Computed values

When the reaction HCOOH* → HCOO* + H* on Mo(110) precovered with 7.1 F per nm² (1.12 nm² cell) is calculated with rev-vdW-DF2 (remark: not checked against measurements; the layer rearranges into a higher form than its reference, and a lower one may exist), the reaction energy E_rxn, non-interacting separate adsorbates is -0.82 eV.